Computed values

crystal; space group; system; functional; remark; result
scandium indium sulfide (Sc₂InS); No. 166; -; DFT (PBEsol); without LO-TO splitting; maximum zone-center phonon frequency (no LO-TO splitting) 369 cm-1
tin selenide (SnSe₃); No. 11; (100) facet, thickness t = 11.1 Å; HSEsol; -; calculated lowest direct bandgap 0.636 eV
manganese gallium germanide (Mn₄GaGe₃); No. 146; neutral Ge_Ga defect, 32-site supercell, all Δμ = 0 relative to the elemental phases; r2SCAN meta-GGA; doubtful: it includes the strain energy of another functional's geometry; E_form 0.1 eV
Sn₂PtS₄Se₂; -; ultrathin sheet; HSE06 hybrid DFT; doubtful; ionization potential 6.6 eV
magnesium cadmium selenide (Mg₃CdSe₄); No. 215; P_Se defect, sublattice concentration 1/16; MACE-MPA-0 (machine-learned potential); -; substitution energy E_sub 1.7 eV
Y2GaTe; Cmcm; -; DFT (PBEsol); -; ΔEf -1.1 eV per atom
Al₅As₃Sb₂; No. 44; (100) facet, thickness t = 8.3 Å; optPBE-vdW; doubtful: it includes the strain energy of another functional's geometry; γ_surf 0.7 J/m2
cobalt nickel indium antimonide (CoNi₂InSb); No. 187; (11-20) facet, thickness t = 8.2 Å; r2SCAN+rVV10; -; electron work function 4.6 eV
vanadium cobalt silicide (VCo₃Si₅); No. 119; Pt_Co defect (next to 8 Si), sublattice concentration 1/12; HSE06 hybrid DFT; -; substitution energy E_sub -1.1 eV
Mn-Fe-Ir compound Mn₃FeIr₁₂; No. 229; -; PBEsol+DMFT; -; "largest long-lived d-shell local moment in the paramagnetic state 1.491 Bohr magnetons; largest instantaneous d-shell moment m_inst 2.510 Bohr magnetons; quasiparticle mass renormalisation 1.953"
La6Rh2CoAu; R3; neutral Rh vacancy (next to 1 Au and 6 La), 30-atom cell; TM; -; DOS within ~0.4 eV of EF 0.925 states/eV per atom
ScZr2Zn6; P6/mmm; -; PET-MAD-S 1.6 (machine-learned potential); -; lowest optical-branch frequency at the BZ center (negative for an imaginary mode) 79.18 cm-1